1. hexagonal FLaSe (P6₃/mmc, no. 194), Se monovacancy: r2SCAN with HSE06 band edges (remark: further charges may be stable) transition level above valence band (+2/+1) 2.30 eV, transition level below conduction band (+2/+1) 0.33 eV
2. BaZnO2 (P3121), interstitial O: r2SCAN with HSE06 band edges zero phonon line (electron capture at charge -1) 2.11 eV, relaxation energy (electron capture at charge -1) 0.67 eV, mean phonon energy (electron capture at charge -1) 49 meV, lower bound on the Huang Rhys factor (electron capture at charge -1) 13.8, classical barrier to nonradiative capture (electron capture at charge -1) 0.78 eV, emission peak if radiative (electron capture at charge -1) 1.44 eV